At the r2SCAN level, Ta3AlC2 MAX phase (+1% uniaxial strain parallel to [1-100]) shows a density of states within about 0.4 eV of the Fermi energy of 0.181 states/eV per atom, an E_strain of 1.637 meV per atom and a σ (uniaxial, tension positive) of 3.973 GPa.

According to LDA, 1T-SiTe2 (space group P-3m1) (remark: doubtful) has a density of states within about 0.4 eV of the Fermi energy of 0.468 states/eV per atom.